Computed values

Q: What does r2SCAN on r2SCAN+rVV10 geometries give for intact adsorbed Si(OEt)4 on (101) surface of α-cristobalite SiO2 with a single-silanol density of 4.9 nm⁻² (0.61 nm⁻² coverage)?
A: The ΔVL on adsorption with respect to the adsorbate-free substrate is -0.94 eV.